Computed values

| formula | system | method | remark | quadrupole coupling C_Q of ¹⁷O [MHz] |
|---|---|---|---|---|
| amorphous InGaZnO4 (cooled at 3 K/ps) | O atom (bonded to 1 In, 1 Ga and 1 Zn; 2.95 Å from the defect) at interstitial H (charge -1; as H on metal; nearest metals Zn at 1.5 Å, Ga at 2.5 Å, Ga at 2.7 Å, In at 2.9 Å and Ga at 3.0 Å) | LAK on r2SCAN geometries | such values missed their lab check; a learned potential made the glass; usually not the lowest form at this charge; includes a lasting rearrangement of the glass | 5.03 |